A neutral nitrogen vacancy (site 3 of 8) in ordered Si<sub>0.5</sub>Ge<sub>2.5</sub>N<sub>4</sub> (Pm) (28-atom cell) was studied in PBE+D3(BJ) (remark: doubtful), where its net spin magnetic moment per cell equals 0.170 μ_B and its maximum local spin moment equals 0.042 μ_B.
A neutral In vacancy (site 1 of 3) in In3Ga2AlN6 (P3m1) (36-atom cell) was studied in PBEsol, where its net spin magnetic moment per cell equals 2.902 μ_B and its maximum local spin moment equals 0.488 μ_B.
Within PBEsol, manganese incorporated on the nickel sublattice in Fe<sub>3</sub>Ni (Fm-3m) (1 in 8) (remark: doubtful) is found to have a net spin magnetic moment per cell of 68.07 μ_B.
Within PBEsol, selenium incorporated on the phosphorus sublattice in boron subphosphide (R-3m) (1 in 4) (remark: doubtful) is found to have a net spin magnetic moment per cell of 0.220 μ_B and a maximum local spin moment of 0.061 μ_B.
Calcium incorporated on the iron sublattice in FePb<sub>2</sub>TaO<sub>6</sub> (Fm-3m) (1 in 4) was studied in WC, where its net spin magnetic moment per cell equals 14 μ_B and its maximum local spin moment equals 3.757 μ_B.
Within HSE06, indium incorporated on the silicon sublattice in beta-silicon carbide (1 in 27) (remark: doubtful) is found to have a net spin magnetic moment per cell of 1 μ_B.
Within vdW-DF-C09, a neutral gallium-on-selenium antisite (site 2 of 3) in ordered GaSe<sub>0.75</sub>S<sub>0.25</sub> (R3m) (32-atom cell) (remark: doubtful: the moment doesn't fit the electron count, so bands are partly filled on this k-mesh) is found to have a net spin magnetic moment per cell of 0.630 μ_B and a maximum local spin moment of 0.204 μ_B.
S substituting for N (site 2 of 4) in Si2GeN4 (P21/m) (1 in 16) was studied in LDA (remark: doubtful: the moment doesn't fit the electron count, so bands are partly filled on this k-mesh), where its net spin magnetic moment per cell equals 0.501 μ_B and its maximum local spin moment equals 0.111 μ_B.
Ga substituting for Mn in H4FeMnO4 (P2/m) (1 in 4) was studied in LDA (remark: not the ground state), where its net spin magnetic moment per cell equals 30.07 μ_B and its maximum local spin moment equals 4.517 μ_B.
Within PBEsol+D3, a neutral germanium vacancy (6-fold site) in γ-germanium nitride (28-atom cell) is found to have a net spin magnetic moment per cell of 4 μ_B and a maximum local spin moment of 0.221 μ_B.
Carbon incorporated on the nitrogen sublattice (site 1 of 4) in ordered Ga<sub>0.25</sub>Al<sub>0.75</sub>N (P3m1) (1 in 16) was studied in revPBE (remark: doubtful), where its net spin magnetic moment per cell equals 0.375 μ_B and its maximum local spin moment equals 0.077 μ_B.
Tellurium incorporated on the phosphorus sublattice in Al<sub>3</sub>PAs<sub>2</sub> (P3m1) (under +1.2% of biaxial strain in the (0001) plane ({111} on the underlying cubic axes), 1 in 4) was studied in PBE0 (remark: doubtful), where its net spin magnetic moment per cell equals 0.500 μ_B and its maximum local spin moment equals 0.004 μ_B.
A neutral Y vacancy (site 3 of 3) in Y6InAlN8 (C2/m) (32-atom cell) was studied in HSE03 (remark: doubtful), where its net spin magnetic moment per cell equals 2.996 μ_B.
Within optB86b-vdW, a neutral titanium vacancy in a sheet of ordered Hf<sub>0.5</sub>Ti<sub>0.5</sub>S<sub>2</sub> (36-atom cell) is found to have a net spin magnetic moment per cell of 1.991 μ_B and a maximum local spin moment of 0.256 μ_B.
A neutral Ga vacancy (next to 4 P) in Ga3P2As (I-4m2) (30-atom cell) was studied in r2SCAN (remark: doubtful: the moment doesn't fit the electron count, so bands are partly filled on this k-mesh), where its net spin magnetic moment per cell equals 1.189 μ_B and its maximum local spin moment equals 0.082 μ_B.
Within PBE, a neutral arsenic vacancy in ordered GaAs<sub>0.75</sub>P<sub>0.25</sub> (P-43m) (32-atom cell) (remark: doubtful) is found to have a net spin magnetic moment per cell of 0.142 μ_B and a maximum local spin moment of 0.010 μ_B.
Nitrogen incorporated on the oxygen sublattice in eitelite Na<sub>2</sub>MgC<sub>2</sub>O<sub>6</sub> (1 in 24) was studied in r2SCAN, where its net spin magnetic moment per cell equals 1 μ_B.
A neutral native boron interstitial in BaB<sub>2</sub>S<sub>4</sub> (Cc) (28-atom cell) was studied in PBE, where its net spin magnetic moment per cell equals 1 μ_B and its maximum local spin moment equals 0.108 μ_B.
Within r2SCAN, a neutral arsenic vacancy in CaMg<sub>2</sub>As<sub>2</sub> (P-3m1) (30-atom cell) (remark: doubtful) is found to have a net spin magnetic moment per cell of 0.333 μ_B and a maximum local spin moment of 0.012 μ_B.
Calcium incorporated on the sodium sublattice in NaLi<sub>2</sub>H<sub>3</sub> (P-3m1) (1 in 9) was studied in PBE, where its net spin magnetic moment per cell equals 1 μ_B and its maximum local spin moment equals 0.207 μ_B.
Vanadium incorporated on the silicon sublattice (site 1 of 2) in ZrSi<sub>5</sub>N<sub>8</sub> (I-4) (1 in 10) was studied in WC (remark: doubtful), where its net spin magnetic moment per cell equals 1 μ_B.
Within PBE, a neutral cobalt vacancy in Fe<sub>4</sub>Co<sub>3</sub>Pd (Im-3m) (32-atom cell) is found to have a net spin magnetic moment per cell of 64.05 μ_B and a maximum local spin moment of 2.721 μ_B.
Within PBE, a neutral lithium-on-manganese antisite in Li<sub>2</sub>MnCl<sub>4</sub> (Fmmm) (28-atom cell) is found to have a net spin magnetic moment per cell of 4 μ_B and a maximum local spin moment of 4.376 μ_B.
Within PBE, nitrogen incorporated on the oxygen sublattice (next to 1 Cd, 1 Ga and 2 In) in CdInGaO<sub>4</sub> (Imma) (1 in 16) is found to have a net spin magnetic moment per cell of 1 μ_B and a maximum local spin moment of 0.400 μ_B.